Simulation summary

La3TiO4Cl5 (Pnma), -3% biaxial strain in the (100) plane, other dimensions held / DFT-LDA / calculated band gap: 3.58 eV
Mn-In-Al compound Mn5In2Al (I4/mmm) / HSE / calculated band gap: 0.00 eV